DFT results

When Al2ZnMg8 (Immm, No. 71) is calculated with r²SCAN, the states at the Fermi level per eV per atom of its element (Zn 3d) is 0.005 and the states at the Fermi level per eV per atom of its element (Al 3p) is 0.53.
We ran r²SCAN+rVV10 on AlInSrTe4 (P4/nbm, No. 125) and found that its electrons per atom (filled shells, Te 5p) is 4.6 and its band centre from the valence band top (filled shells, Te 5p) is -1.77 eV.